ordered W₀.₅Mo₀.₅Al₅ [P312, #149], neutral Al-site vacancy (V_Al) (site 4 of 5), 36-site supercell, all Δμ = 0 relative to the elemental phases by PET-OMAD-S (machine-learned potential) -> formation energy E_f 1.5 eV
WMo₃S₄Se₄ [P3m1, #156], neutral Mo-site vacancy (V_Mo) (next to 3 S and 3 Se), 36-site supercell, all Δμ = 0 relative to the elemental phases by optB88-vdW (remark: doubtful: it includes the strain energy of another functional's geometry) -> formation energy E_f 5.3 eV
willemite-II Si₃N₄ [I4̄3d, #220], neutral H interstitial (Hᵢ), 28-site supercell, all Δμ = 0 relative to the elemental phases by DFT (PBEsol) -> formation energy E_f 2.9 eV
ordered Sn₀.₂Si₀.₈C [R3m, #160], neutral Si-site vacancy (V_Si) (site 1 of 4), 40-site supercell, all Δμ = 0 relative to the elemental phases by DFT (PBEsol) -> formation energy E_f 7.4 eV
Ta2Se [P4/nmm], neutral Ta vacancy (8-fold site), 24-atom cell, Ta-rich by PBE+D3(BJ) -> formation energy E_f 1.2 eV
ordered Ge₀.₅Si₀.₅O₂ [P2₁, #4], neutral Ge-on-Si antisite defect (Ge_Si), 24-site supercell, all Δμ = 0 relative to the elemental phases by DFT-LDA (remark: doubtful) -> formation energy E_f 3.6 eV
hexagonal La₂O₂S, neutral La-site vacancy (V_La), 30-site supercell, all Δμ = 0 relative to the elemental phases by MACE-MPA-0+D3(BJ) (machine-learned potential) -> formation energy E_f 9.5 eV
ordered In₀.₅Al₀.₅P [P4̄m2, #115], neutral Cu interstitial (Cuᵢ), 32-site supercell, all Δμ = 0 relative to the elemental phases by r²SCAN+rVV10 -> formation energy E_f 2.1 eV
ScCu2AlO4 [P-3m1], neutral O vacancy (next to 3 Al and 1 Cu), 32-atom cell, from the pure elements by DFT-LDA (remark: doubtful: it includes the strain energy of another functional's geometry) -> formation energy E_f 6.0 eV
Ga5PAs4 [Cm], neutral Ga vacancy (site 4 of 5), 30-atom cell, from the pure elements by MACE-MPA-0+D3(BJ) (machine-learned potential) -> formation energy E_f 2.8 eV
BiTaS4 [Cm], neutral Ta vacancy, 36-atom cell, from the pure elements by r²SCAN+D3(BJ) -> formation energy E_f 5.0 eV
PbSnSTe [R3m, #160], neutral Sn-site vacancy (V_Sn), 28-site supercell, all Δμ = 0 relative to the elemental phases by DFT (PBEsol) (remark: doubtful: it includes the strain energy of another functional's geometry) -> formation energy E_f 2.0 eV
LiCdGa₂ [P2/m, #10], neutral Li-site vacancy (V_Li) (site 2 of 2), 24-site supercell, all Δμ = 0 relative to the elemental phases by MACE-MPA-0 (machine-learned potential) -> formation energy E_f 0.8 eV
W3MoGeSi7 [Pm], neutral Si vacancy (site 6 of 7), 24-atom cell, from the pure elements by PET-OMat-S (machine-learned potential) -> formation energy E_f 2.3 eV
InGaAlSb3 [P3m1], neutral Sb interstitial, 24-atom cell, from the pure elements by DFT-LDA (remark: doubtful: it includes the strain energy of another functional's geometry) -> formation energy E_f 2.3 eV
Ba₂SrTi₃O₉ [Pmm2, #25], neutral O-site vacancy (V_O) (site 5 of 6), 30-site supercell, all Δμ = 0 relative to the elemental phases by r2SCAN meta-GGA (remark: doubtful: it includes the strain energy of another functional's geometry) -> formation energy E_f 6.0 eV
GeSb2S2Te2 [R3m], neutral S vacancy (6-fold site), 28-atom cell, from the pure elements by rVV10 -> formation energy E_f 1.8 eV
TiSi [Cmmm, #65], neutral Ti-site vacancy (V_Ti), 32-atom supercell, Si-rich conditions by DFT (PBE) -> formation energy E_f 0.6 eV
β-Sn₃N₄, neutral interstitial N (Nᵢ), 28-atom supercell, Sn-rich conditions by PBE+D3(BJ) (remark: doubtful: it includes the strain energy of another functional's geometry) -> formation energy E_f 0.4 eV
NbMoSSe3 [P3m1], neutral Mo-on-Se antisite (site 1 of 3), 24-atom cell, from the pure elements by PET-OMat-S (machine-learned potential) (remark: doubtful: it includes the strain energy of another functional's geometry) -> formation energy E_f 4.0 eV
Sb₂SeTe₂ [R3m, #160], neutral interstitial Te (Teᵢ), 35-site supercell, all Δμ = 0 relative to the elemental phases by revPBE (remark: doubtful: it includes the strain energy of another functional's geometry) -> formation energy E_f 3.3 eV
Ta5NbN3 [Cm], neutral Ta interstitial, 27-atom cell, from the pure elements by LAK (remark: doubtful: it includes the strain energy of another functional's geometry) -> formation energy E_f 10.8 eV
ZrMoS₄ [P6̄m2, #187], neutral S-on-Mo antisite defect (S_Mo), 24-site supercell, all Δμ = 0 relative to the elemental phases by DFT-LDA (remark: doubtful: it includes the strain energy of another functional's geometry) -> formation energy E_f 4.5 eV
BiSb₃S₃Te₃, neutral Sb-on-S antisite defect (Sb_S) (next to 2 Bi and 1 Sb) in a sheet, 20-site supercell, all Δμ = 0 relative to the elemental phases by DFT (PBE) -> formation energy E_f 1.1 eV